First-principles data

crystal & symmetry & case & method & remark & result \\
\hline
Nb3TeI7 & P3m1 & +0.8% uniaxial strain along [11-20] & rev-vdW-DF2 & - & electron band mass 0.80 m_e \\
ordered Al0.4Ga0.6P0.8As0.2 & #160 & - & rSCAN & - & calculated energy band gap 1.8 eV \\
NbNa3Se2Te2 & #42 & - & HISS & - & electron band mass 1.03 m_e \\
infinite-layer CuCaO2 & - & - & HSE06 & - & average DOS within approximately ±0.2 eV of the Fermi level 0.139 states/eV per atom \\
CdSnAsP & C2 & - & HSE06 & doubtful & calculated energy band gap 0.3 eV \\
ordered Mg0.25Hg0.75S & #12 & - & SG4 & - & V/N 21 Å³ per atom \\
RbCsSc2S4 & P-6m2 & - & TM & - & electron band mass 0.59 m_e \\
MnKOSe & #129 & - & PBEsol & not the ground state & heat of formation -0.7 eV atom⁻¹ \\
Pb4ZnS2Se3 & R-3m & - & HSE06 & - & heat of formation -0.6 eV atom⁻¹ \\
Co-Cu-Al compound CoCu6Al7 & #10 & (001) biaxial strain, ε = +1.5% & PET-OMat-S (machine-learned potential) & - & V/N 13 Å³ per atom \\
Ti-Cr-Mn compound Ti5CrMn6 & #71 & external pressure of 2.5 GPa & r2SCAN & - & average DOS within approximately ±0.4 eV of the Fermi level 0.926 states/eV per atom \\
4H-germanium carbide & - & - & evGW@r²SCAN & - & calculated energy band gap 3.1 eV \\